Calculated properties

* Ba(BF₄)₂ in C2/m, (001) slab, top layer 2 F, then B, from the bulk band edges: HSE E_vac − E_VBM 11.51 eV
* podlesnoite (BaCa₂(CO₃)₂F₂), (100) slab, top layer BaF₂, then CaO, from the bulk band edges: r²SCAN E_vac − E_VBM 5.53 eV
* Ca₂MgSb₂ in Cmc2₁, (010) slab, top layer Ca, then Sb, from the bulk band edges: HSE E_vac − E_VBM 2.94 eV
* Sr₃ZnNb₂O₉ in P-3m1, (01-11) slab, top layer SrO (out of Sr₃O₃), then ZnNb₂O₆, from the bulk band edges: HSE E_vac − E_VBM 5.49 eV
* LaY7O12 in I212121, (011) surface, ending in O over LaO, from the bulk band edges: HSE E_vac − E_VBM 5.49 eV
* CsMgCl₃·6H₂O in C2/c, (001) slab, top layer half a layer of CsCl₂, then H, from the bulk band edges: HSE E_vac − E_VBM 7.54 eV
* Ba₃SrTa₂O₉ in P-3m1, (0001) slab, top layer half a layer of Sr, then Ba, from the bulk band edges: r²SCAN E_vac − E_VBM 2.79 eV
* NaNpO₂(CO₃) in Pmn2₁, (110) slab, top layer Na, then O, from the bulk band edges: r²SCAN E_vac − E_VBM 5.91 eV
* Cs₃PuO₄(OH)₂·3H₂O in C2/c, (111) slab, top layer H (out of OH), then O (out of OH), H (out of OH), CsH, H, O (out of OH) and H, from the bulk band edges: r²SCAN E_vac − E_VBM 4.74 eV
* LuCuS₂ in P3m1, (10-12) slab, top layer S, then Lu, from the bulk band edges: HSE E_vac − E_VBM 5.44 eV
* Tl4S3 in P21/c, (100) surface, ending in S over 2 Tl, from the bulk band edges: r2SCAN+rVV10 E_vac − E_VBM 4.44 eV
* Ba₄Bi₂O in I4mm, (103) slab, top layer Bi, then 2 Ba, from the bulk band edges: r2SCAN+rVV10 E_vac − E_VBM 4.14 eV